Simulation summary

quartz (silicon dioxide) [No. 154], (F(i) + N(O)) complex, defect charge -1, electron spin 1/2, point symmetry ~C1 / HSE06 / N↑ − N↓ summed over all F atoms: 0.08 electrons / N↑ − N↓ summed over all N atoms: 0.85 electrons / N↑ − N↓ summed over all O atoms: 0.06 electrons / N↑ − N↓ summed over all Si atoms: 0.02 electrons
monoclinic HfO2 [P21/c], interstitial F next to interstitial H, charge -1, spin 1/2, about C1 symmetry / PBEsol on HSE06 geometries (remark: this charge is never the stable one) / N↑ − N↓ summed over all F atoms: 0.00 electrons / N↑ − N↓ summed over all H atoms: 0.01 electrons / N↑ − N↓ summed over all Hf atoms: 0.64 electrons / N↑ − N↓ summed over all O atoms: 0.35 electrons